{"formula": "gaseous CF3CF2CHF2", "case": "name: 1,1,1,2,2,3,3-heptafluoropropane", "xc": "ωB97M-V//ωB97X-D3(BJ)", "remark": "the ion is at best metastable", "C 2p share of the extra electron's orbital in the much stretched anion [%]": 50, "F 2p share of the extra electron's orbital in the much stretched anion [%]": 39, "share of the extra electron's orbital in the much stretched anion that lies outside the free atoms' occupied shells [%]": 5, "root-mean-square radius of the extra electron's orbital in the much stretched anion [Å]": 1.5}